Computed values

ordered Hf₀.₅Ti₀.₅Si [Pmc2₁], 1 + 1 superlattice by r2SCAN → D_calc 7.367 g/cm^3, mean nearest-neighbour (NN) spacing 2.525 Å, a-axis lattice constant 3.702 Å, lattice parameter b 5.122 Å, unit-cell parameter c 6.716 Å, mean nearest-neighbour (NN) distance of titanium for a coordination number of 7 2.685 Å
CaBrCl [P2/m], 1 + 1 superlattice by MACE-MPA-0+D3(BJ) (machine-learned potential) → average volume per atom 30 Å3/atom
Co2Ni2Si3Ge [Pm] by PBEsol (remark: doubtful: it includes the strain energy of another functional's geometry) → formation enthalpy -0.5 eV per atom
CoO₂, two-dimensional crystal, two layers, parallel, O over Co by LDA → DOS near EF (about ±0.2 eV) 0.848 states/eV per atom, spin polarisation near the Fermi level -53.04 %, maximum site-projected spin moment 0.651 μ_B